First-principles data

Formula & Symmetry & System & Functional & Remark & Result \\
\hline
rhombohedral hafnium sulfide HfS$_2$ & #166 & S vacancy defect (Vac$_{S}$) & HSE06 & further charges may be stable & (+/2+) defect level above the top of the valence band 1.70 eV; (+/2+) defect level below the bottom of the conduction band 0.08 eV; (0/+) defect level above the top of the valence band 1.76 eV; (0/+) defect level below the bottom of the conduction band 0.02 eV \\
monoclinic C$_{18}$H$_{32}$CdN$_6$O$_8$ & #5 & C vacancy defect (Vac$_{C}$), Wyckoff position 4c at (0.16, 0.72, 0.32), chemical potentials set by the host's decomposition phases & r2SCAN+rVV10 with HSE06 band edges & further charges may be stable & formation energy at the VBM for charge state 0 0.61 eV \\
triclinic C$_7$H$_7$NO$_6$Sr & #2 & O vacancy defect (Vac$_{O}$), 2i site at (0.35, 0.85, 0.47) & HSE06 & - & (0/2+) defect level above the top of the valence band 2.22 eV; (0/2+) defect level below the bottom of the conduction band 2.54 eV \\
orthorhombic ZrRh intermetallic & #63 & (010) facet, top layer Zr, then Rh & r2SCAN & - & mean of the two principal surface stresses (tension positive) 1.6 N/m \\
orthorhombic Ba$_2$IrCuAl$_4$ intermetallic & #38 & (001) facet, top layer Ba, then 2 Al and Ir and, on the other side, top layer Ba, then 2 Al and Cu & r2SCAN & - & γ$_{avg}$ 0.69 J m⁻²; average of the principal surface stresses (mean of both faces, tension positive) 0.7 N/m \\
(110)-oriented monoclinic Bi$_2$P$_4$O$_{13}$ surface & #15 & top layer 2 O, then Bi$_2$O$_4$ & r2SCAN & - & occupied surface-state level above the bulk VBM 0.42 eV; depth of empty surface states below the conduction band minimum 0.21 eV; mean of the two principal surface stresses (tension positive) 0.7 N/m \\
(110)-oriented monoclinic Ba$_3$Se$_4$I$_2$ surface & #15 & top layer I, then Se & r2SCAN+rVV10 & - & mean of the two principal surface stresses (tension positive) 0.3 N/m \\
2H-MoS$_2$ & #194 & Li at an interstitial site (Li$_{i}$), under the most favorable growth conditions for the defect & r2SCAN+rVV10 with HSE06 band edges & - & formation energy at the VBM for charge state +1 -0.27 eV; formation energy at the VBM for charge state 0 1.11 eV \\
monoclinic copper indium gallium selenide Cu$_3$In$_2$GaSe$_6$ & #5 & Cu-on-In antisite (Cu$_{In}$), Wyck. 2a, frac. coords. 0 0.5 0 & r2SCAN with HSE06 band edges & further charges may be stable & unpaired-electron count n$_{unp}$ at a net charge of 0 2; unpaired-electron count n$_{unp}$ at a net charge of -2 0.00 \\
orthorhombic mercury zinc selenide HgZn$_3$Se$_4$ & #31 & Fe incorporated on the Zn sublattice (Fe$_{Zn}$), 2a site (0, 0.83, 0.49), most favorable growth conditions for the defect & r2SCAN+rVV10 with HSE06 band edges & further charges may be stable & midgap formation energy 0.30 eV \\
(111)-oriented cubic antiperovskite La$_3$AlN surface & - & top layer a half layer of N, then La$_3$Al & r2SCAN+rVV10 & - & WF 3.24 eV \\
orthorhombic BaSrZn$_3$ intermetallic & #63 & (170) facet, top layer Zn (out of SrZn), then Sr (out of SrZn), Ba (out of BaZn), Zn, Zn (out of BaZn), SrZn, Sr (out of SrZn) and BaZn & r2SCAN+rVV10 & - & WF 2.51 eV \\
HfTiN (50% Hf) & #225 & statistically disordered mixed crystal & r2SCAN & - & mean first-shell distance R for Hf–N pairs 2.21 Å; mean first-shell distance R for Ti–N pairs 2.19 Å \\
rutile (TiO$_2$) & - & O vacancy defect complexed with H at an interstitial site (Vac$_{O}$–H$_{i}$) & HSE06 & sensitive to the host's soft mode; v_O–H_i(+3) may not be converged & net spin magnetic moment m$_s$ at defect charge +3 0 Bohr magnetons \\
C-type Y$_2$O$_3$ & - & Ge incorporated on the Y sublattice complexed with an O interstitial (Ge$_{Y}$–O$_{i}$) & HSE06 & Ge_Y–O_i(-1) is lower with its parts further apart & (−/+) defect level above the top of the valence band 2.08 eV; (−/+) defect level below the bottom of the conduction band 3.58 eV; (3−/−) defect level above the top of the valence band 3.97 eV; (3−/−) defect level below the bottom of the conduction band 1.69 eV \\
(100)-oriented tetragonal beryllium sulfide BeS surface & #136 & top layer Be, then S, from the bulk band edges & HSE06 & - & ionization energy 7.13 eV \\